Computed values

With r2SCAN meta-GGA, we obtain for a Zr atom occupying an Ir lattice site in D019 MoIr3 (16.7% Zr substitution) a density of states within about 0.4 eV of the Fermi energy of 0.712 states/eV per atom.